First-principles data

Compound & Space group & Case & Method & Remark & Result \\
\hline
Ga3PAsSb & Cm & - & GGA-PBEsol & - & hole mass (harmonic mean over directions) 0.074 m_e; shear modulus (Hill average) 41.08 GPa; Young's modulus (Hill average) 102.2 GPa; Poisson's ratio (Hill average) 0.244; Vickers hardness (empirical estimate) 6.203 GPa \\
cubic WRuSi & F-43m, No. 216 & - & MACE-MPA-0 (machine-learned potential) & - & bulk modulus 269 GPa \\
tetragonal hafnium oxide & P4_2/nmc, No. 137 & +1% biaxial strain in the (110) plane & GGA-PBEsol & - & lowest optical phonon at the zone centre (negative if imaginary) 66.57 cm⁻¹ \\
HfMoSe4 & P-6m2 & at 6 GPa & rev-vdW-DF2 & - & volume 20.3 Å³/atom \\
tetragonal Pb2HfSnO6 & P4/m, No. 83 & - & SevenNet-0 (machine-learned potential) & without LO-TO splitting & highest zone-center phonon 719 cm-1 \\
rock-salt titanium nitride & - & -2.4% uniaxial strain along [111] & TPSS & - & density of states within about 0.2 eV of the Fermi level 0.412 states/eV per atom; mean Fermi velocity 7.151 10⁵ m/s; energy relative to the unstrained cell 7.672 meV/atom; uniaxial stress, positive in tension -9.955 GPa \\
trigonal CoNiCu & P3m1, No. 156 & - & LDA & - & density of states within about 0.2 eV of the Fermi level 1.067 states/eV per atom; mean Fermi velocity 2.948 10⁵ m/s; spin polarisation near the Fermi level -65.55 %; largest spin moment on one atom 1.514 μB \\
VWN & Cm & - & r²SCAN & - & formation energy -0.61 eV/atom \\
monoclinic Hf3TiSe8 & C2/m, No. 12 & - & PET-MAD-S 1.6 (machine-learned potential) & - & formation energy -1.35 eV/atom \\
SrFeSO2 & P4/mmm & - & LDA & - & volume 13.4 Å³/atom \\
trigonal GeBi2In2Te7 & P-3m1, No. 164 & - & r²SCAN & doubtful: it includes the strain energy of another functional's geometry & formation energy -0.25 eV/atom \\
In & Im-3m & - & GGA-PBEsol & doubtful & mean Fermi velocity 14.36 10⁵ m/s \\